DFT-PBEsol gives Mo2Sb3 (C2/m, monoclinic) (remark: without LO-TO splitting) a highest zone-center phonon of 265 cm⁻¹.
LAK predicts that Sn2In2AuAg (P-4m2, tetragonal) (remark: doubtful) has a density of states within about 0.4 eV of the Fermi level of 0.323 states/eV per atom.
hybrid DFT (HSE06) gives a neutral V-on-Ta antisite (site 2 of 2) in Ta4VN5 (P-6m2) (40-atom cell) a density of states within about 0.4 eV of the Fermi level of 0.043 states/eV per atom.
DFT (r2SCAN) predicts that ZnIn2N (Cmcm, orthorhombic) has a computed band gap of 0.00 eV.
r2SCAN+D3(BJ) gives In4AlP4Sb (Cm) a computed gap between filled and empty levels of 0.000 eV.
DFT (r2SCAN) gives a neutral vacancy on the Mg sublattice (VMg) in MgGeP2 (P-4m2, tetragonal) (32 atoms/cell) a mean outward shift of the defect site's first shell of neighbours of -0.455 Å and a largest shift of a host atom of 0.776 Å.
BEEF-vdW gives In3Rh2La3 (P31m, trigonal) a density of states within about 0.4 eV of the Fermi level of 0.773 states/eV per atom.
v2-sregTM gives a neutral vacancy on the La sublattice (VLa) (site 2 of 2) in AlLaGe (P63/mmc, hexagonal) (48 atoms/cell) a density of states within about 0.4 eV of the Fermi level of 0.314 states/eV per atom.
DFT (r2SCAN) gives Zn4SSe2Te (R3m, rhombohedral) a computed band gap of 0.90 eV.
vdW-DF2 gives the Nb9Ta2(001) surface (C2/m, monoclinic) (film thickness 18.6 Å) (remark: doubtful: it includes the strain energy of another functional's geometry) a surface energy of 2.17 J/m².
TM predicts that Fe substituting for Sb (site 2 of 4) in Sb4Te3 (R-3m) (1 in 32) (remark: doubtful: the moment doesn't fit the electron count, so bands are partly filled on this k-mesh) has a net spin moment of the cell of 3.89 μB and a largest spin moment on one atom of 3.180 μB.
DFT (LDA) predicts that the Pb4GeTe5(110) surface (I4, tetragonal) (film thickness 14.2 Å) has a computed smallest direct gap of 1.089 eV.
HISS gives the (001) surface of Ta2Rh2In (I4/mmm) (8.4 Å film) a computed band gap of 0.00 eV.
hybrid DFT (HSE06) predicts that a (010)-oriented film of CuHf2Ge (~8 Å thick, indexed on the ordered crystal's axes, outermost Cu replaced by Zn) has a computed band gap of 0.00 eV.
DFT (LDA) gives a neutral Sn-on-Ge antisite (SnGe) in SnGeTe3 (P-31m, trigonal) (30-atom simulation cell, with respect to the elemental phases) a formation energy of 0.05 eV.
HSEsol+SOC gives the InAgLaSr(110) surface (F-43m, cubic) (film thickness 8.2 Å) (remark: doubtful) a density of states within about 0.2 eV of the Fermi level of 0.626 states/eV per atom.
DFT (r2SCAN) predicts that Y3PSb2 (I4/mmm) has a density of states within about 0.2 eV of the Fermi level of 0.100 states/eV per atom.
PET-MAD-S 1.6 (machine-learned potential) predicts that Cu substituting for Au in AuAg3 (I4/mmm) (1 in 8) has a substitution energy of 0.57 eV.
HSEsol gives the PdMoTa2(110) surface (P4/mmm, tetragonal) (film thickness 11.4 Å) a work function of 4.66 eV.
optB88-vdW gives WMo3P6As2 (Cm) a density of states within about 0.4 eV of the Fermi level of 0.201 states/eV per atom.
DFT-PBEsol gives Co8Ru (I4/mmm, tetragonal) a computed band gap of 0.00 eV.
r2SCAN+SOC gives the PtCaSi(010) surface (Pnma, orthorhombic) (film thickness 8.7 Å) (remark: doubtful: it includes the strain energy of another functional's geometry) a surface energy of 1.09 J/m².
DFT (r2SCAN) gives the Tl2RbF7(100) surface (Cmmm, orthorhombic) (film thickness 13.8 Å) an electron affinity of 6.36 eV.
TM gives the CdPb2SeTe2(110) surface (C2/m, monoclinic) (film thickness 4.2 Å) (remark: doubtful: it includes the strain energy of another functional's geometry) a surface energy of 0.33 J/m².